Simulation summary

compound, system, theory, remark, O 1s BE shift vs. mean O BE of the defect-free film [eV]
amorphous InGaZnO4 of low density (5.53 g/cm³), "O atom (neighbours Ga at 1.84 Å (which has 4 O), Zn at 1.89 Å (4 O), Zn at 1.95 Å (4 O)), defect-free, quenched sample 8", LAK ΔSCF on r²SCAN geometries, not checked against measurements; a learned potential made the glass, 0.05